We ran r²SCAN+rVV10 with HSE06 band edges on substitutional neodymium on the sodium site in orthorhombic NaKTe [Pnma] (remark: further charges may be stable) and found that its unpaired electron count excluding 4f shells at charge +2 is 0.00, its unpaired electron count excluding 4f shells at charge +1 is 1 and its unpaired electron count excluding 4f shells at charge 0 is 2.

We ran r²SCAN with HSE06 band edges on a zirconium antisite on the lanthanum site in triclinic Zr₃La₄O₁₂ [P1] (site 1a at 0.56 0.09 0.26, in the growth that favours it most) and found that its energy of formation for net charge +1 with the electron chemical potential at the VBM is -3.80 eV and its energy of formation for net charge -1 with the electron chemical potential at the VBM is 5.86 eV.

We ran r2SCAN on the (010) face of monoclinic PdMgSi [P2₁/c] (top layer PdMgSi, then PdMgSi) and found that its mean in-plane tensile surface stress is 1.1 N/m.

When the (10-1) surface of Nb2S9 [P-1] (ending in S over S, S, S, S, S and 2 S, from the bulk band edges) is calculated with HSE06, the ionization potential (IP) is 5.62 eV.

When Er on Ba's site in Ba4Ga2O7 [P21/c] (site 4e at 0.25 0.21 0.96) is calculated with r²SCAN with HSE06 band edges, the unpaired electron count excluding 4f shells at charge +1 is 0.00, the unpaired electron count excluding 4f shells at charge 0 is 1 and the unpaired electron count excluding 4f shells at charge -1 is 0.00.

When the (010) face of orthorhombic AlNb₃C [Cmcm] (top layer Al, then 2 Nb) is calculated with r2SCAN, the workfunction is 4.38 eV.

When a lutetium vacancy defect in triclinic Lu₂Ge₂O₇ [P1̄] (site 2i at 0.23 0.45 0.24) is calculated with HSE06 (remark: further charges may be stable), the triple donor level (+2/+3) above E_v is 0.34 eV, the triple donor level (+2/+3) below E_c is 4.96 eV, the double donor level (+1/+2) above E_v is 0.84 eV, the double donor level (+1/+2) below E_c is 4.46 eV, the donor level (0/+1) above E_v is 1.25 eV and the donor level (0/+1) below E_c is 4.06 eV.

When the (101) face of orthorhombic IrTbSi [Pnma] (top layer Tb₂Si, then Ir) is calculated with r2SCAN, the mean in-plane tensile surface stress is 1.5 N/m.